{"formula": "reaction Ru(dmbd)(CO)3* + O* → Ru(CH3C(CH)C(CH2)CH3)(CO)3* + OH* on Ru(0001)", "case": "dmbd: 2,3-dimethylbutadiene", "xc": "harmonic transition-state theory on optB88-vdW//rev-vdW-DF2", "remark": "the same calculation in rev-vdW-DF2 missed its lab check on barriers", "common logarithm of the rate constant of the back reaction in s⁻¹ per site, at 300 °C and unit coverages": -0.6}
{"formula": "reaction of adsorbed N₂H₄ with adsorbed F to give adsorbed NH₂NH and adsorbed HF on Mo(110) pre-covered with 7.1 F atoms per nm²", "case": "lateral cell area: 1.12 nm²", "xc": "harmonic transition-state theory on optB88-vdW//rev-vdW-DF2", "remark": "the same calculation in rev-vdW-DF2 missed its lab check on clean surfaces' barriers; the layer rearranges into a higher form than its reference, and a lower one may exist; an adsorbed state may be short-lived", "common logarithm of the rate constant of the back reaction in s⁻¹ per site, at 300 °C and unit coverages": 10.6}